Simulation summary

compound & space group & system & method & remark & result \\
\hline
niobium(III) nitride & P-6m2 & C interstitial defect (C_i), ground-state configuration, C kicks out N and occupies its site, 1 N neighbours, host N off lattice sites & r2SCAN & - & minimum C-N distance 1.29 Å; off-center displacement of C from the vacancy at the nearest ideal N site 0.63 Å \\
bare W(110) & - & band of the symmetric Mo-C stretch of C bonded to Mo and O (one mode per cell) at the reacting site after the step Mo(CO)6 → Mo(CO)5* + CO*, 1.1 nm² cell & rev-vdW-DF2 & not checked against measurements; the product may have lower forms & out-of-plane IR intensity per cell 5.4 km/mol \\
H2O2-induced oxidation in water of the Si–Ge linkage in a Si(GeH3)(SiH3)(OH)–GeH3 cluster representing SiGe & - & stepwise oxidation mechanism, 3 additional explicit waters, etchant concentration 1 mol/L & LC-ωPBE-D3(BJ)/SMD//B3LYP-D4 & this method missed its lab check; ωB97M-V's barriers for Ge and SiGe are far above those from measured etch rates & ΔG‡ at 25 °C (maximum rise in G from the reactants or any prior minimum) 108.9 kJ/mol; per-bond log10 TST rate (rate in s⁻¹) for 1 M etchant at T = 25 °C -6.3 \\
amorphous indium gallium zinc oxide with an atomic ratio of In:Ga:Zn = 2:1:1 & - & O atom (bonded to 2 In and 2 Zn; 3.52 Å from the defect) at an O vacancy with one H 2.6 Å away (charge -1; as H on metal; the missing O was bonded to 2 In and 2 Zn; the metals nearest to the vacant site are Zn at 1.6 Å, In at 1.9 Å, In at 2.1 Å, Zn at 2.5 Å and Zn at 3.5 Å) & r2SCAN & not checked against measurements; a learned potential made the glass; metals trap two of the electrons, and in HSE06 such forms are almost never as stable as charge +1; without the cell's charged background, about 0.2 eV higher per unit of positive charge; with the core hole its sign may differ & initial-state O 1s core-level shift (CLS) from the mean O binding energy in the defect-free film 0.23 eV; initial-state O 1s core-level binding energy shift relative to the same atom in the defect-free structure 0.04 eV \\
4H-carborundum & - & F–C complex (FC–CSi), 4H polytype, charge +2, Cs symmetry, local vibrational mode: the highest of 3, mostly of atoms other than the defect's C and F, in a phonon gap & r2SCAN & - & weight in the mode's kinetic energy distribution (KED) of a single C at 1.57 Å from the defect C, highest of 3 such atoms 0.34; fraction of the mode's kinetic energy localized on the defect's C atom 0.07; mode kinetic energy fraction on the larger contributor of 2 nearby C atoms 0.07; fraction of the mode's kinetic energy on a nearby C atom (smaller contribution of 2 such atoms) 0.05; E_kin(atom)/E_kin(mode) for C at 1.57 Å from the defect C (rank 2 of 3 such atoms, largest share first) 0.03; KE_atom/KE_mode for C at 1.57 Å from the defect C (rank 3 of 3 such atoms, largest share first) 0.02 \\
Al incorporated in place of trivalent Si (bonded to three O) near the interface between SiO2 and basal-plane 4H-SiC & - & 4.6 Å deep in amorphous SiO2 measured from interface 1, SiO2 on the (0001) Si face of 4H-SiC & HSE06 & one site in one model & net spin moment, q = 0 0.00 Bohr magnetons; closest-neighbor bond length of the Al atom, to O, charge state 0 1.660 Å; IAO charge on the aluminum atom (q = 0) 1.43 e \\
H2O(ads) → OH(ads) + H(ads) on Mo3Si(110) (Si termination, O precoverage 17.7 nm⁻²) & - & 1.35 nm² surface supercell & harmonic transition-state theory on r2SCAN+rVV10//rev-vdW-DF2 & the same calculation in rev-vdW-DF2 missed its lab check on clean surfaces' barriers; the layer has a lower arrangement that the search missed; the barrier may be far too high, as the path may not begin at the reactant's lowest pose; the surface itself rearranges; counts from the reactant's rearranged layer; the top may be too high, as its layer is in a higher form than the reactant's; may include a further rebuilding of the surface; only an estimate, as no saddle converged; may be too fast, as any rise to the separated fragments isn't counted & log₁₀ of the reaction probability per gas-surface collision at 300 °C, without blocking by the layer -11.4 \\
amorphous HfO2/amorphous Al2O3 heterostructure & - & O atom (bonded to 1 Al at 1.95 Å and 3 Hf at 2.15 to 2.25 Å; 4.5 Å from the defect's centre; 1.2 Å into the amorphous HfO2 from the interface) at interstitial H (charge -1; 3.5 Å into the amorphous HfO2 from the interface) in a stack & HSE06 ΔSCF & atoms' shifts narrowly missed their lab check; one small model of the interface; includes a wider rearrangement of the stack & ΔBE(O 1s) vs. the interior mean of defect-free amorphous HfO2 0.39 eV \\
Ga-Zn-O in the amorphous phase (Ga:Zn at. ratio 1:2) & - & O atom (neighbours Zn at 1.93 Å (which has 4 O), Zn at 1.97 Å (4 O), Zn at 2.14 Å (5 O), Zn at 2.24 Å (4 O); 2.74 Å from the defect) at interstitial H (charge -1; as H on metal; nearest metals Zn at 1.6 Å, Zn at 1.7 Å, Zn at 2.3 Å, Zn at 2.5 Å and Ga at 2.9 Å) & LAK on r2SCAN geometries & such values missed their lab check; a learned potential made the glass; usually not the lowest form at this charge; the sign means little, as η is near 1 & ¹⁷O QCC (C_Q) 2.22 MHz; quadrupolar asymmetry 0.97 \\
In-Ga-O in the amorphous phase (In:Ga at. ratio 3:1) & - & In atom (bonded to 5 O; 3.93 Å from the defect) at interstitial H (charge -1; as H on metal; nearest metals In at 1.9 Å, In at 1.9 Å, In at 2.4 Å, In at 3.1 Å and In at 3.2 Å) & LAK on r2SCAN geometries & such values missed their lab check, which had only other elements; a learned potential made the glass; usually not the lowest form at this charge & C_Q(¹¹⁵In) -156 MHz \\
hydroxyl-covered (0001) face of alpha-Al2O3 with 15.3 bridged OH groups/nm² & - & loss peak (mostly the umbrella of CH3 bonded to Si) in the infrared difference spectrum (after less before, reacting groups only, field normal to the surface, 20 cm-1 line width) of the step O-H* + O-SiMe2(NMe2)* → (O)2SiMe2* + HNMe2 (earlier: SiMe2(NMe2)2 binds at O-H and loses NMe2 as HNMe2), 1.4 nm² supercell & r2SCAN+rVV10 & such values missed their lab check in r2SCAN+rVV10; the product may have lower forms & harmonic frequency 1246 cm-1 \\
Ru(cod)(CO)3 adsorbed on Ru(0001) precovered with 10.1 H per nm² & - & 1.59 nm² cell, cod: 1,5-cyclooctadiene & rev-vdW-DF2 & this method missed its lab check on clean surfaces; a bond is so stretched that an adsorbate may be little more than its pieces; a ligand is bound by another atom than usual; the search may have missed a lower arrangement of the layer & ΔE_ads (negative for stable adsorption) -3.45 eV; adsorption energy relative to that on the clean surface (positive = destabilized) 0.66 eV \\